| Crystal | Theory | Remark | Length of the breaking Ti-C bond in the transition state [Å] | C···H distance in the TS geometry (bond making) [Å] | TS imaginary mode frequency with a frozen slab (absolute value) [1/cm] | q_Bader(ads) at the TS [e] | ZPVE correction to the forward barrier height [eV] |
|---|---|---|---|---|---|---|---|
| the reaction TiCp2* + H* → Ti(Cp)* + CpH* on Si-terminated C49-TiSi2(021) (axes a < c < b) | rev-vdW-DF2 | the saddle is only one stage's, and another may be higher; DFT didn't follow the whole path | 2.33 | 1.51 | 840 | -0.60 | -0.07 |